Simulation summary

| Compound | Space group | System | experiment | Theory | Result |
|---|---|---|---|---|---|
| Sr₂PtAl₂Ga | P6̄m2 | - | - | r²SCAN | density of states N(E) averaged over approximately EF ± 0.2 eV 0.628 states/eV per atom |
| Sc₂HfIr₂ | P3̄m1 | +0.75% uniaxial strain along [11-20] | - | vdW-DF3-opt2 | density of states N(E) averaged over approximately EF ± 0.2 eV 0.598 states/eV per atom; ΔE vs. the undeformed cell 0.419 meV per atom; stress along the uniaxial loading direction (positive for tension) 1.047 GPa |
| MnRh | Pm3̄m | +2.4% biaxial strain in the (110) plane | unstrained MnRh (tetragonal CuAu (L1_0) type, P4/mmm): ordered moment = 2.3 μB (for Mn, 77 K, neutron diffraction) | SCAN+rVV10 | density of states N(E) averaged over approximately EF ± 0.2 eV 0.861 states/eV per atom; average Fermi velocity 3.899 10⁵ m/s; spin polarization near the Fermi level 66.27 %; maximum atom-resolved spin moment 3.750 μ_B; ΔE vs. the undeformed cell 18.89 meV per atom; mean in-plane stress (negative in compression) 7.962 GPa |
| In₂Au₃Sb₅ | R3m | - | - | HSE06 | density of states N(E) averaged over approximately EF ± 0.2 eV 0.446 states/eV per atom |